Calculated properties

Ga3Ge2 (No. 127) (on the lattice of Hf3Ge2) was studied in MS2 (remark: doubtful), where its DOS within ~0.2 eV of EF equals 0.479 states/eV per atom. Within LDA (VWN), TiVGe2 (No. 47) (at 1.5 GPa) is found to have a DOS within ~0.2 eV of EF of 0.724 states/eV per atom. NiCuAl6 (P-6m2) (at 6 GPa) was studied in LDA, where its DOS within ~0.2 eV of EF equals 0.475 states/eV per atom. TiO (No. 194) was studied in GFN1-xTB (tight binding), where its DOS within ~0.2 eV of EF equals 0.848 states/eV per atom, its mean Fermi velocity ⟨vF⟩ equals 0.833 10⁵ m/s and its E − E(C2/m) equals 205.8 meV/atom. Within WC, PbMoO3 (No. 221) (at 20 GPa) is found to have a DOS within ~0.2 eV of EF of 0.361 states/eV per atom. Within LDA, PdBi (P63/mmc) is found to have a DOS within ~0.2 eV of EF of 0.464 states/eV per atom and a mean Fermi velocity ⟨vF⟩ of 8.473 10⁵ m/s. Within rev-vdW-DF2, a sheet of SnSTe (on the lattice of MoSTe) is found to have a DOS within ~0.2 eV of EF of 0.735 states/eV per atom. antiperovskite Cu3PdN was studied in r²SCAN, where its DOS within ~0.2 eV of EF equals 0.090 states/eV per atom. Within PBE, TiW2TaSi4 (No. 25) is found to have a DOS within ~0.2 eV of EF of 0.399 states/eV per atom. Within PBEsol+U, CuInO2 (P3m1) (-1.5% biaxial strain in the (0001) plane) is found to have a DOS within ~0.2 eV of EF of 0.374 states/eV per atom and a mean Fermi velocity ⟨vF⟩ of 1.904 10⁵ m/s. Within PBEsol, BeHgF3 (No. 221) is found to have a DOS within ~0.2 eV of EF of 0.335 states/eV per atom. MgY2Ge2 (No. 127) (+1.5% biaxial strain in the (100) plane) was studied in PBEsol, where its DOS within ~0.2 eV of EF equals 0.309 states/eV per atom, its total energy per atom referenced to zero strain equals 4.516 meV/atom and its ⟨σ∥⟩ (tension positive) equals 2.219 GPa. IrRh2Sn (No. 139) (+3.6% uniaxial strain along [001], other dimensions held) was studied in PBEsol, where its DOS within ~0.2 eV of EF equals 1.228 states/eV per atom, its mean Fermi velocity ⟨vF⟩ equals 2.160 10⁵ m/s, its total energy per atom referenced to zero strain equals 20.36 meV/atom and its uniaxial tensile stress (negative in compression) equals 11.83 GPa. CdSiSe2 (No. 187) was studied in r2SCAN+rVV10 (remark: doubtful), where its DOS within ~0.2 eV of EF equals 0.061 states/eV per atom. SrPd2Ge2 (No. 139) (at 8 GPa) was studied in PBEsol, where its DOS within ~0.2 eV of EF equals 0.571 states/eV per atom. Within PBE, Co2NiSn6 (P-3m1) is found to have a DOS within ~0.2 eV of EF of 0.427 states/eV per atom.